{"compound": "diamond cubic Si", "system": "Be(Si), defects of charge -2, ignoring scattering from mobile carriers", "method": "HSE06 (partly with r2SCAN force constants) + T-matrix and Boltzmann transport", "remark": "the same calculation in r2SCAN missed its lab check on dopants that give free carriers", "κ_L at room temperature with 1 × 10¹⁷ defects/cm³ [W/(m K)]": 174, "phonon thermal conductivity at room temperature and a defect density of 1 × 10¹⁸ cm⁻³ [W/(m K)]": 173, "lattice thermal conductivity at room temperature for a defect concentration of 1 × 10¹⁹ cm⁻³ [W/(m K)]": 169, "κ_L at room temperature with 1 × 10²⁰ defects/cm³ [W/(m K)]": 141, "lattice thermal conductivity (LTC) with 1 × 10^21 defects/cm^3 at room temperature [W/(m K)]": 73.1}
{"compound": "4H-SiC", "space_group": "P63mc", "system": "Sn on Si's site, 4H polytype, hexagonal (h) Si site, neutral, 1e20 defects/cm³, averaged over directions", "method": "HSE06 (partly with r2SCAN force constants) + T-matrix and Boltzmann transport", "remark": "the same calculation in r2SCAN missed its lab check; from a small supercell, whose images affect the defect strongly", "κ_L (300 K, boundary MFP 20 nm) [W/(m K)]": 26.5, "κ_L (300 K, boundary MFP 100 nm) [W/(m K)]": 56.8, "κ_L (300 K, boundary MFP 1000 nm) [W/(m K)]": 91.8}
{"compound": "ZnInGaO₄", "space_group": "R3m, rhombohedral", "system": "B(Ga), chemically ordered cell, 1E20 defects/cc, each of charge +2, B relaxes away from the substitutional site, carrier scattering of phonons omitted, direction-averaged", "method": "PBEsol (partly with r2SCAN force constants) + T-matrix and Boltzmann transport", "remark": "the same calculation in r2SCAN missed its lab check on dopants that give free carriers; the real, disordered material conducts heat much less well", "κ_lat at room temperature with the defects modeled as pure mass disorder [W/(m K)]": 22.5}
{"compound": "wurtzite AlN", "space_group": "P6₃mc, hexagonal", "system": "Ru(Al), +1 charge state, 1 × 10²⁰ defects per cm³, excluding scattering by free carriers, isotropic average", "method": "HSE06 (partly with r2SCAN force constants) + T-matrix and Boltzmann transport", "remark": "the same calculation in r2SCAN missed its lab check on dopants that give free carriers; from a small supercell, whose images affect the defect strongly", "κ_lat at room temperature with the defects modeled as pure mass disorder [W/(m K)]": 152}